| crystal | symmetry | method | Ba-5d N(EF) per eV per Ba atom | Ag-4d N(EF) per eV per Ag atom | Zn-3d N(EF) per eV per Zn atom |
|---|---|---|---|---|---|
| ZnAg4Mg2Ba | R-3m, No. 166 | r²SCAN | 1.01 | 0.030 | 0.004 |